Calculated properties

low-density a-InGaZnO$_{4}$ (ρ = 4.75 g/cm³), O atom (bonded to 3 Ga at 1.85 to 1.97 Å), pristine structure from quench run 8; r²SCAN (remark: such values missed their lab check; a learned potential made the glass); ¹⁷O NMR quadrupolar coupling parameter C_Q: 3.75 MHz; EFG tensor asymmetry: 0.07
amorphous In-Zn oxide (In:Zn = 1:1), O atom (bonded to 2 In and 2 Zn; 3.28 Å from the defect) at an O vacancy (charge +2; the missing O was bonded to 2 In and 2 Zn; nearest metals Zn at 2.3 Å, In at 2.5 Å, In at 2.7 Å, Zn at 3.1 Å and Zn at 3.2 Å); HSE06 on r²SCAN geometries (remark: such values missed their lab check; a learned potential made the glass); ¹⁷O NMR quadrupolar coupling parameter C_Q: 1.88 MHz
amorphous 5:1:3 indium-gallium-zinc oxide, O atom (bonded to 2 In and 1 Ga; 3.67 Å from the defect) at an O vacancy holding one H (charge -1; as H on metal; the missing O was bonded to 1 Ga and 2 Zn; nearest metals Zn at 2.0 Å, Zn at 2.0 Å, Ga at 2.1 Å, In at 2.6 Å and Ga at 3.3 Å); LAK on r²SCAN geometries (remark: such values missed their lab check; a learned potential made the glass; metals trap two of the electrons, and in HSE06 such forms are almost never as stable as charge +1); ¹⁷O NMR quadrupolar coupling parameter C_Q: 4.30 MHz
amorphous 4:2:3 indium-gallium-zinc oxide, O atom (bonded to 1 In and 3 Zn; 2.67 Å from the defect) at an O vacancy holding one H (charge -1; as H on metal; the missing O was bonded to 3 In; nearest metals In at 1.4 Å, In at 2.1 Å, In at 2.3 Å, Zn at 2.9 Å and Zn at 3.3 Å); LAK on r²SCAN geometries (remark: such values missed their lab check; a learned potential made the glass; it may ionize in a larger cell; metals trap two of the electrons, and in HSE06 such forms are almost never as stable as charge +1); ¹⁷O NMR quadrupolar coupling parameter C_Q: -1.07 MHz
a-In$_{2}$O$_{3}$, O atom (bonded to 3 In at 2.05 to 2.19 Å), pristine structure from quench run 2; r²SCAN with semicore states (remark: such values missed their lab check; a learned potential made the glass); ¹⁷O NMR quadrupolar coupling parameter C_Q: 3.05 MHz
a-InZnO (In:Zn = 1:2), O atom (bonded to 2 In and 2 Zn; 3.23 Å from the defect) at an O vacancy (charge 0; the missing O was bonded to 4 In; nearest metals In at 1.7 Å, In at 1.8 Å, In at 2.5 Å, Zn at 2.9 Å and In at 2.9 Å); LAK on r²SCAN geometries (remark: such values missed their lab check; a learned potential made the glass; includes a lasting rearrangement of the glass); ¹⁷O NMR quadrupolar coupling parameter C_Q: 2.04 MHz
amorphous In-Ga-Zn oxide (In:Ga:Zn = 2:3:1), O atom (bonded to 2 In and 1 Ga; 3.59 Å from the defect) at an O vacancy holding two H (charge +2; as one H on metal and a hydroxyl; the missing O was bonded to 2 In, 1 Ga and 1 Zn; nearest metals Ga at 1.8 Å, In at 2.2 Å, Zn at 2.5 Å, In at 2.5 Å and In at 3.6 Å); LAK on r²SCAN geometries (remark: such values missed their lab check; a learned potential made the glass); ¹⁷O NMR quadrupolar coupling parameter C_Q: 5.50 MHz
amorphous 4:1:1 indium-gallium-zinc oxide, O atom (bonded to 2 In, 1 Ga and 1 Zn; 2.85 Å from the defect) at an O vacancy holding one H (charge +1; as H on metal; the missing O was bonded to 2 In, 1 Ga and 1 Zn; nearest metals In at 2.1 Å, Ga at 2.1 Å, In at 2.2 Å, Zn at 2.4 Å and Zn at 3.4 Å); r²SCAN (remark: such values missed their lab check; a learned potential made the glass); ¹⁷O NMR quadrupolar coupling parameter C_Q: -4.34 MHz; EFG tensor asymmetry: 0.87
amorphous 2:1:2 indium-gallium-zinc oxide, O atom (bonded to 1 In and 3 Zn; 3.57 Å from the defect) at interstitial H (charge -1; as H on metal; nearest metals Zn at 1.8 Å, In at 1.8 Å, Zn at 3.0 Å, Ga at 3.0 Å and In at 3.0 Å); r²SCAN (remark: such values missed their lab check; a learned potential made the glass; usually not the lowest form at this charge; includes a lasting rearrangement of the glass); ¹⁷O NMR quadrupolar coupling parameter C_Q: -2.08 MHz; EFG tensor asymmetry: 0.63
amorphous 2:1:1 indium-gallium-zinc oxide, O atom (bonded to 2 In, 1 Ga and 1 Zn; 2.68 Å from the defect) at interstitial H (charge -1; as H on metal; nearest metals Ga at 1.8 Å, In at 2.1 Å, Zn at 2.6 Å, Zn at 2.7 Å and In at 3.0 Å); LAK on r²SCAN geometries (remark: such values missed their lab check; a learned potential made the glass; usually not the lowest form at this charge); ¹⁷O NMR quadrupolar coupling parameter C_Q: 3.24 MHz
amorphous 1:3:6 indium-gallium-zinc oxide, O atom (bonded to 1 Ga and 2 Zn; 2.93 Å from the defect) at an O vacancy holding two H (charge +2; as one H on metal and a hydroxyl; the missing O was bonded to 1 In, 1 Ga and 2 Zn; nearest metals Ga at 1.9 Å, Zn at 2.0 Å, Zn at 2.2 Å, In at 3.1 Å and Ga at 3.5 Å); HSE06 on r²SCAN geometries (remark: such values missed their lab check; a learned potential made the glass); ¹⁷O NMR quadrupolar coupling parameter C_Q: 4.91 MHz
a-Ga$_{2}$O$_{3}$, O atom (bonded to 3 Ga; 2.99 Å from the defect) at an O vacancy (charge +2; the missing O was bonded to 3 Ga; nearest metals Ga at 2.1 Å, Ga at 2.1 Å, Ga at 2.3 Å, Ga at 2.7 Å and Ga at 3.1 Å); HSE06 on r²SCAN geometries (remark: such values missed their lab check; a learned potential made the glass); ¹⁷O NMR quadrupolar coupling parameter C_Q: 4.66 MHz
amorphous 1:1:2 indium-gallium-zinc oxide, O atom (bonded to 1 In and 3 Zn; 3.02 Å from the defect) at interstitial H (charge -1; as a hydroxyl; nearest metals Zn at 2.5 Å, In at 2.6 Å, Zn at 2.6 Å, Zn at 2.9 Å and Zn at 3.0 Å); r²SCAN (remark: such values missed their lab check; a learned potential made the glass; it may ionize in a larger cell; metals trap two of the electrons, and in HSE06 such forms are almost never as stable as charge +1; includes a lasting rearrangement of the glass); ¹⁷O NMR quadrupolar coupling parameter C_Q: -5.03 MHz; EFG tensor asymmetry: 0.54
amorphous 3:1:1 indium-gallium-zinc oxide, O atom (bonded to 3 In; 3.22 Å from the defect) at an O vacancy holding one H (charge -1; as H on metal; the missing O was bonded to 2 In and 1 Ga; nearest metals Ga at 1.9 Å, In at 2.2 Å, In at 2.5 Å, In at 3.5 Å and In at 3.7 Å); LAK on r²SCAN geometries (remark: such values missed their lab check; a learned potential made the glass; it may ionize in a larger cell; metals trap two of the electrons, and in HSE06 such forms are almost never as stable as charge +1); ¹⁷O NMR quadrupolar coupling parameter C_Q: 3.91 MHz
a-GaZnO (Ga:Zn = 1:5), O atom (bonded to 4 Zn; 3.38 Å from the defect) at interstitial H (charge +1; as a hydroxyl; nearest metals Ga at 2.3 Å, Zn at 2.6 Å, Ga at 2.7 Å, Zn at 2.9 Å and Zn at 3.1 Å); HSE06 on r²SCAN geometries (remark: such values missed their lab check; a learned potential made the glass); ¹⁷O NMR quadrupolar coupling parameter C_Q: -1.58 MHz
amorphous 1:3:2 indium-gallium-zinc oxide, O atom (bonded to 3 Ga at 1.87 to 1.90 Å), pristine structure from quench run 7; r²SCAN (remark: such values missed their lab check; a learned potential made the glass); ¹⁷O NMR quadrupolar coupling parameter C_Q: 6.26 MHz; EFG tensor asymmetry: 0.12
amorphous In-Zn oxide (In:Zn = 1:3), O atom (bonded to 1 In and 3 Zn; to 4 Zn without the defect; 3.73 Å from the defect) at an O vacancy (charge 0; the missing O was bonded to 1 In and 3 Zn; nearest metals Zn at 1.4 Å, Zn at 1.8 Å, In at 2.0 Å, Zn at 2.5 Å and Zn at 3.1 Å); LAK on r²SCAN geometries (remark: such values missed their lab check; a learned potential made the glass; the structure isn't a minimum in HSE06); ¹⁷O NMR quadrupolar coupling parameter C_Q: 3.39 MHz